gaseous SiEt(NMe2)2, name: bis(dimethylamido)(ethyl)silicon / binary-encounter-Bethe (BEB) theory on Hartree-Fock orbitals with an ωB97M-V threshold (remark: not checked against measurements) / total electron-impact ionization cross section at 50 eV 22.9 Å² / total electron-impact ionization cross section at 70 eV 24.2 Å² / total electron-impact ionization cross section at 100 eV 23.5 Å² / total electron-impact ionization cross section at 200 eV 18.6 Å² / total electron-impact ionization cross section at 500 eV 10.8 Å² / total electron-impact ionization cross section at 1000 eV 6.54 Å²
Si-decorated Mo(110)–bcc Ta(110) coincidence interface, 0.63 nm² of interface per solute atom, supercell with 9:8 surface cells, rotation angle 19.5°, in-plane strains in Ta of 1.1% and 1.1% / RPBE (remark: the same calculation in r2SCAN missed its lab check; an idealized interface, with no sites tried inside the Ta; an atom of the conductor has entered the other material) / Rice-Wang change in the work of separation per solute atom (negative if embrittling) (solute on the Mo fracture surface) -0.50 eV
amorphous In-Ga-Zn oxide (In:Ga:Zn = 2:3:1), O atom (bonded to 1 In, 2 Ga and 1 Zn; 3.23 Å from the defect) at interstitial H (charge +1; as a hydroxyl; nearest metals Ga at 2.6 Å, In at 2.6 Å, Ga at 2.7 Å, In at 2.8 Å and In at 3.0 Å) / HSE06 on r²SCAN geometries (remark: such values missed their lab check; a learned potential made the glass) / quadrupole coupling C_Q of ¹⁷O 4.35 MHz
a-Al2O3 with an OH site density of 7.2 sites/nm², reaction O-[C4H12NSi]* + MoCl5 → O-MoCl4* + [C4H12NSi]Cl at a full inhibitor layer of bis(dimethylamino)dimethylsilane (bound by SiMe2(NMe2)2 + H* → SiC4H12N* + C2H7N; 1.8 per nm²), less one molecule per cell,, A = 1.11 nm² per cell / r²SCAN+rVV10 (remark: an unconfirmed saddle; one patch of a glass that a learned potential made; other bonds change too; the slab has a lower form) / Bader charge of the reacting O atom at the transition state -1.18 e / Bader charge of the reacting Si atom at the transition state 3.01 e / Bader charge of the reacting Mo atom at the transition state 2.23 e / Bader charge of the reacting Cl atom at the transition state -0.66 e
t-phase HfO2 (space group P42/nmc) with 12.5 cation% Ti, -2% biaxial strain relative to the polar phase's (111) plane, lowest-energy orientation for this phase, one Hf28Ti4O64 SQS cell / r²SCAN+rVV10 (remark: the tetragonal cell is distorted, and is tetragonal only on average; the atoms moved further after the cell was relaxed, which leaves some stress) / effective coordination number of Ti 4.8 / mean bond length of Ti 1.913 Å / effective coordination number of Hf 6.5 / mean bond length of Hf 2.119 Å / effective coordination number of O 3.1 / mean bond length of O 2.091 Å
gas-phase reaction AlH2(CH3O) → AlH3 + HCHO / r²SCAN-D4//PBE0-D3(BJ) (remark: the same calculation in ωB97M-V missed its lab check) / reaction enthalpy at 298 K 231.8 kJ/mol
formation of CH3* and SiF3* from SiF3CH3* on (10-11)-oriented hexagonal MoSi2 with a terminating Si layer / RPBE//rev-vdW-DF2 / activation barrier from the adsorbed reactant 2.39 eV / energy of the transition state relative to the gas-phase reactant 2.48 eV
TS geometry for migration of atomic carbon into the CoSi2(111) surface terminated by Si, C areal density 2.0 × 10¹⁴ cm⁻², lowest-energy subsurface site no deeper than 2.58 Å ↔ lowest-energy site at 2.58–5.16 Å depth / rev-vdW-DF2 (remark: the saddle leads to a state with a displaced host atom) / height of C above the clean surface's top atoms -4.57 Å / distance from C to the nearest Si 1.80 Å / distance from C to the nearest Co 1.87 Å / Bader charge of C -2.06 e
the reaction CF3* → CF2* + F* on Ir(111) / non-spin-polarized r²SCAN+rVV10//rev-vdW-DF2 in VASP (remark: the same calculation in rev-vdW-DF2 missed its lab check; these minima needn't be the lowest) / forward barrier from the local minimum just before the transition state 0.289 eV / reverse barrier from the local minimum just after the transition state 0.249 eV
NH2/NH-terminated a-Si3N4 (4.3 NH2 nm⁻², 4.3 NH nm⁻²), N atom (in C6H18HfN3; bonded to 2 C and Hf; N-C 1.45 Å, N-Hf 2.07 Å) of the adsorbed product of the step N-H* + Hf(NMe2)4 → N-Hf(NMe2)3* + HNMe2, θ = 0.86 nm⁻² / r²SCAN ΔSCF on r²SCAN+rVV10 geometries (remark: its lab check passed, but had no case like this; one small patch, and a learned potential made the glass; the surface is metastable, as it has a lower form; the product may have lower forms) / core-level N 1s binding energy (from the vacuum level of the adsorbate-free surface, calibrated to one measured line) 401.87 eV / core-level N 1s binding-energy shift (relative to the substrate's own line) 0.85 eV / initial-state part of the N 1s shift (relative to the substrate's own line) 0.59 eV / final-state (screening) part of the N 1s shift (relative to the substrate's own line) 0.26 eV
non-polar orthorhombic (Pbcn) HfO2 with Sc on 6.25% of the cation sites, compensating vacancies on 1.56% of the O sites and uncompensated vacancies on 3.12% of the O sites, zero stress, one Hf30Sc2O61 special quasirandom structure (SQS) / r²SCAN+rVV10 (remark: not checked against measurements) / shortest edge of the pseudocubic cell 4.920 Å / middle edge of the pseudocubic cell 5.184 Å / longest edge of the pseudocubic cell 5.649 Å
F interstitial solute at the Sigma 5 (310) symmetric tilt grain boundary with tilt axis [001] in CsCl-type IrAl, interstitial site of lowest energy, 1 impurity atom per 0.85 nm² / r²SCAN (remark: not checked against measurements) / segregation energy from an interstitial site in bulk IrAl (negative if bound) -4.06 eV
F on O's site in amorphous InGaZnO4 of low density (5.24 g/cm³), charge +1, as a fluoride ion, with F bonded to In at 2.13 Å, In at 2.17 Å / r²SCAN (remark: a learned potential made the glass) / highest harmonic wavenumber of the defect's atoms, with the host held 409 cm-1 / Bader charge of that F -0.81 e
Si-doped monoclinic ZrO2 (P21/c) with 6.25% of cation sites doped and uncompensated O vacancies on 1.56% of O sites, zero stress, one Zr30Si2O63 special quasirandom structure (SQS) / GGA-PBEsol (remark: not checked against measurements) / shortest edge of the pseudocubic cell 5.138 Å / middle edge of the pseudocubic cell 5.151 Å / longest edge of the pseudocubic cell 5.337 Å
Mg2Hg (space group Pnma, #62), r2SCAN-optimized geometry with lattice parameters b < a < c / LAK + Boltzmann transport with a constant mean free path (remark: not checked against measurements) / transverse orbital magnetoresistance Δρ/ρ (averaged over three axes, with field times mean free path at 100 T nm) 4.8 % / transverse orbital magnetoresistance Δρ/ρ (averaged over three axes, with field times mean free path at 1000 T nm) 86 % / longitudinal orbital magnetoresistance Δρ/ρ (averaged over three axes, with field times mean free path at 100 T nm) 2.7 % / longitudinal orbital magnetoresistance Δρ/ρ (averaged over three axes, with field times mean free path at 1000 T nm) 38 %
cleavage of the Zr–O bond by aqueous F⁻ in the ZrF3-OZr(OH)3 cluster model of ZrO2, with 3 extra explicit water molecules and 1 M etchant, route where the new group first attaches to the metal / r²SCAN-D4/SMD//B3LYP-D4 (remark: this method missed its lab check; includes the metal's uptake of water; the metal may hold too few waters; forms with a further bridge, which can be much lower, were left out) / Gibbs energy of the reactant complex relative to the separated reactants (25 °C) -79.4 kJ/mol / Gibbs energy of the first transition state relative to the separated reactants (Zr-F forms, 25 °C) -57.6 kJ/mol / Gibbs energy of the intermediate relative to the separated reactants (with the bond whole and a new group other than water on the metal, 25 °C) -136.6 kJ/mol / Gibbs energy of the second transition state relative to the separated reactants (Zr-O breaks, 25 °C) -72.5 kJ/mol / Gibbs energy of the product complex relative to the separated reactants (25 °C) -97.4 kJ/mol
CH3CH2CH2* → CH3CHCH2* + H* on Al/Ni-terminated NiAl(110) / harmonic transition-state theory on optB88-vdW//rev-vdW-DF2 (remark: the same calculation in rev-vdW-DF2 missed its lab check on barriers) / log10 of the forward rate constant in s⁻¹ (200 °C) 6.1 / log10 of the forward rate constant in s⁻¹ (300 °C) 7.3 / log10 of the forward rate constant in s⁻¹ (400 °C) 8.1 / log10 of the backward rate constant in s⁻¹ (300 °C, per site at unit coverages) 7.7
dissociation of adsorbed COH into adsorbed CO and H on Ru(10-15) / harmonic transition-state theory on RPBE//rev-vdW-DF2 / log10 of the forward rate constant in s⁻¹ (200 °C) 9.7 / log10 of the forward rate constant in s⁻¹ (300 °C) 10.2 / log10 of the forward rate constant in s⁻¹ (400 °C) 10.6 / log10 of the backward rate constant in s⁻¹ (300 °C, per site at unit coverages) 1.7
single Ag_ad on clean NiSi(010) (standard Pnma setting, b shorter than a and c), including reactions with the surface / r²SCAN+rVV10 (remark: this method missed its lab check; it reacts with the surface, and a lower structure may well be missing; the thin slab distorts; the surface is metastable, as it has a lower form) / binding energy against the free atom (positive if bound) 3.11 eV
the reaction Co(cyclo[CCHCHCHCH])(Cp)* → Co(Cp)* + cyclo[CCHCHCHCH]* on Co/Si-terminated CoSi(100) / optB88-vdW//rev-vdW-DF2 (remark: the same calculation in rev-vdW-DF2 missed its lab check) / activation barrier from the adsorbed reactant 0.73 eV
gas-phase dissociative electron attachment e⁻ + FeCp(OH) → FeCp + OH⁻ / ωB97M-V//ωB97X-D3(BJ) (remark: not checked against measurements; a ground state's spin is unsure) / thermochemical threshold energy at 0 K 2.92 eV
amorphous 4:2:3 indium-gallium-zinc oxide, O atom (bonded to 2 In and 2 Ga; 3.57 Å from the defect) at an O vacancy holding two H (charge +2; as one H on metal and a hydroxyl; the missing O was bonded to 4 In; nearest metals In at 2.1 Å, In at 2.3 Å, In at 2.6 Å, In at 2.6 Å and In at 3.3 Å) / HSE06 on r²SCAN geometries (remark: such values missed their lab check; a learned potential made the glass) / quadrupole coupling C_Q of ¹⁷O 2.12 MHz
dissociative electron attachment to gas-phase WBr5 yielding WBr4⁻ + Br / B2GP-PLYP-D3(BJ)//ωB97X-D3(BJ) (remark: not checked against measurements) / thermochemical threshold energy at 0 K 0.10 eV
gas-phase reaction SiMe3(NEtMe) → SiMe3(NHMe) + C2H4 / transition-state theory on r²SCAN-D4//PBE0-D3(BJ) (remark: not checked against measurements) / log10 of the high-pressure rate constant in s⁻¹ (200 °C) -16.3 / log10 of the high-pressure rate constant in s⁻¹ (300 °C) -11.2 / log10 of the high-pressure rate constant in s⁻¹ (400 °C) -7.5